Calculated properties

r2SCAN+rVV10 run on Cs3K7Zn4Sn4Te17 (R3m) finished: total magnetic moment per atom = 0.00 μB/atom
r2SCAN+rVV10 run on Ta3S2 (Aem2) finished: total magnetic moment per atom = 0.00 μB/atom
HSE06 run on Na3In2Hf4N8F (P3m1) finished: computed minimum direct energy gap = 2.99 eV, crystal density = 8.39 g/cm^3, energy relative to competing phases = 73 meV/atom
r2SCAN+U run on SmCuO3 (Pnma) finished: atomic volume = 11.9 Å3/atom
r2SCAN+U run on CaCu3O4 (Pm-3n) finished: highest zone-centre vibrational wavenumber excluding the longitudinal-optical (LO) shift = 567 1/cm, strongest IR peak intensity normalized to the sum of all IR intensities = 49 %, maximum IR mode intensity = 1868 km/mol per formula unit, volume-normalized sum of all IR mode intensities = 44.63 km/mol per Å³
DD-RSH-CAM with spin-orbit coupling run on Mg2ThSiN4 (P3121) finished: computed smallest vertical gap relative to the band gap Eg, both from DD-RSH-CAM = 0.03 eV
r2SCAN+U run on GdTiMoO6 (Pmc21) finished: K0 = 177 GPa
r2SCAN+rVV10 run on NO2F (Cmc21), (100) surface finished: ionisation energy = 9.36 eV